DFT results

Calculations on the first transition state in the aqueous cleavage of the Si-C bond of SiF3-C(SiH3)3 (a cluster model of SiC or SiCO) by HF (3 further explicit waters, etchant at 1 mol/L, associative path; at this point: Si-F forms and H transfer) with B3LYP-D4/C-PCM yield a length of the Si–C bond to the leaving group of 1.832 angstrom, an imaginary frequency magnitude of 144 cm^-1, a silicon–fluorine separation along the forming bond of 2.474 angstrom and an angle θ between the incipient bond and the bond to the leaving group (LG) of 83 °.